Computed values

- hexagonal K1 Na1 Rb4 Sb2 (P-6m2), Sn_{Sb} defect (next to 3 K and 8 Rb), site fraction 1/8: MACE-MPA-0 (machine-learned potential) substitutional energy 1.40 eV
- rhombohedral Ge3 S3 Sc2 Te3 (R3m), Mg_{Sc} defect (3-fold site), site fraction 1/6: MACE-MPA-0 (machine-learned potential) (remark: doubtful: it includes the strain energy of another functional's geometry) substitutional energy 0.99 eV
- orthorhombic pentatantalum trisilicide (Fmmm), Al_{Si} defect (10-fold site), site fraction 1/12: PBEsol substitutional energy 0.83 eV
- triclinic Al2 Fe3 Si3 (P-1), Sn_{Si} defect (6-fold site), site fraction 1/12: r²SCAN substitutional energy 1.68 eV
- orthorhombic ordered InP0.125As0.875 (Pmm2), C_{As} defect (site 5 of 5), site fraction 1/14: HSE06 (remark: doubtful: it includes the strain energy of another functional's geometry) substitutional energy 3.93 eV
- triclinic Mo3 Nb1 Se7 Te1 (P1), Sc_{Mo} defect (next to 5 Se and 1 Te), site fraction 1/6: rev-vdW-DF2 (remark: doubtful: it includes the strain energy of another functional's geometry) substitutional energy -0.69 eV
- antiperovskite Sr3SnO, F_{O} defect, site fraction 1/7: HSE06 substitutional energy 0.57 eV
- trigonal Hf1 Se1 Te1 (P3m1), As_{Se} defect (site 1 of 4), site fraction 1/16: r²SCAN (remark: doubtful: it includes the strain energy of another functional's geometry) substitutional energy 2.10 eV